DFT results

compound & symmetry & system & method & remark & result \\
\hline
WSbCl & P$\bar{6}$m2, hexagonal & - & rev-vdW-DF2 & - & average DOS within approximately ±0.2 eV of the Fermi level 0.769 states/eV per atom \\
hafnium nitride & P6$_{3}$/mmc, hexagonal & -0.8% uniaxial strain along [0001] & DFT-r2SCAN & - & average DOS within approximately ±0.2 eV of the Fermi level 0.232 states/eV per atom; E$_{strain}$ 1.409 meV/atom; σ (uniaxial, tension positive) -4.615 GPa \\
Co$_{2}$OTe & P2$_{1}$/m, monoclinic & - & LAK & - & average DOS within approximately ±0.2 eV of the Fermi level 0.473 states/eV per atom; maximum local spin moment 2.198 Bohr magnetons \\
HfVN$_{2}$ & P4/mmm, tetragonal & -3.6% uniaxial strain along [100], other dimensions held & DFT-r2SCAN & not the ground state & average DOS within approximately ±0.2 eV of the Fermi level 0.336 states/eV per atom; mean Fermi velocity ⟨v$_{F}$⟩ 5.141 10⁵ m/s; spin polarisation of the electronic states near the Fermi level 36.77 %; maximum local spin moment 1.766 Bohr magnetons \\
LaAu$_{2}$Si$_{2}$ & I4/mmm, tetragonal & -1% biaxial strain in the (001) plane & MS2 & - & average DOS within approximately ±0.2 eV of the Fermi level 0.255 states/eV per atom \\
HfNbB$_{2}$ & Pmn2$_{1}$, orthorhombic & - & DFT-r2SCAN & - & average DOS within approximately ±0.2 eV of the Fermi level 0.316 states/eV per atom \\
Pb$_{3}$CdTaP$_{4}$ & P$\bar{4}$3m, cubic & at 8 GPa & DFT-r2SCAN & - & average DOS within approximately ±0.2 eV of the Fermi level 0.524 states/eV per atom \\
Mn2Co2N & Cmmm & +3% shear strain between [010] and [100] & DFT-PBE & doubtful: the cell may not be fully relaxed & average DOS within approximately ±0.2 eV of the Fermi level 0.696 states/eV per atom; spin polarisation of the electronic states near the Fermi level 33.34 % \\
MgFeClBr$_{3}$ & - & isolated sheet, +4% uniaxial strain in its plane, at right angles to a shortest lattice vector & WC & - & average DOS within approximately ±0.2 eV of the Fermi level 0.633 states/eV per atom; spin polarisation of the electronic states near the Fermi level -100 %; maximum local spin moment 3.449 Bohr magnetons \\
VSnS$_{4}$ & - & isolated sheet & vdW-DF-cx & - & average DOS within approximately ±0.2 eV of the Fermi level 0.426 states/eV per atom \\
Au2AgIn & Pmm2 & +3.6% shear strain between [001] and [100] & DFT-PBE & - & average DOS within approximately ±0.2 eV of the Fermi level 0.259 states/eV per atom; mean Fermi velocity ⟨v$_{F}$⟩ 11.47 10⁵ m/s \\
PtNi$_{6}$Al & P4/mmm, tetragonal & - & revTPSS & - & average DOS within approximately ±0.2 eV of the Fermi level 1.323 states/eV per atom; spin polarisation of the electronic states near the Fermi level -58.93 %; maximum local spin moment 0.379 Bohr magnetons \\